DFT results

Ba₆Si (space group No. 57) | r2SCAN meta-GGA | maximum atomic magnetic moment μ_max: 0.06 μB | μ_0M_s: 0.02 T | Fermi-level spin polarization magnitude: 66 % | ferromagnetic stabilization energy relative to the lowest competing magnetic order: 30 meV per magnetic atom
BiAuO(SO₄) (space group No. 14) | r2SCAN+rVV10 | mass density: 7.01 g/cc | formation energy ΔEcp relative to the most competing phases: 134 meV atom⁻¹ | cohesive energy per atom: 4.09 eV/atom
TiSnWO₇ (space group No. 4) | r2SCAN+rVV10 | mean atomic volume: 11.4 Å³ per atom
Sr₄Ni₂O₇ (space group No. 64) | r2SCAN+U | E_f: -2.32 eV/atom
MgCN2 (space group R-3m) | diffusion Monte Carlo on cohesion (with LDA's fixed nodes, against r2SCAN) | DMC correction to E_coh: -0.09 eV/atom
CoAl2 (space group C2/m) | r2SCAN meta-GGA | bulk modulus K: 139 GPa
Fe₆NiIr₃ (space group No. 160) | r2SCAN meta-GGA | maximum atomic magnetic moment μ_max: 3.26 μB | μ_0M_s: 2.00 T | Fermi-level spin polarization magnitude: 71 % | ferromagnetic stabilization energy relative to the lowest competing magnetic order: 29 meV per magnetic atom
Ti₂Mn₂GaC₃(10-10) slab (space group No. 194) | r2SCAN meta-GGA | surface formation energy: 1.87 J/m²
NaV4O8 (space group I-4) | r2SCAN meta-GGA | maximum atomic magnetic moment μ_max: 1.03 μB | μ_0M_s: 0.41 T | Fermi-level spin polarization magnitude: 100 % | ferromagnetic stabilization energy relative to the lowest competing magnetic order: 14 meV per magnetic atom
AgMnVO₄ (space group No. 62) | r2SCAN+U | magnetic moment: 0.00 μB per atom
Bi₂SO₅ (space group No. 2) | r2SCAN+rVV10 | mass density: 7.62 g/cc | formation energy ΔEcp relative to the most competing phases: 26 meV atom⁻¹ | cohesive energy per atom: 4.26 eV/atom
HfTi₂Mn₂H₂ (space group No. 139) | r2SCAN meta-GGA | modulus of rigidity: 39 GPa | modulus of elasticity: 100 GPa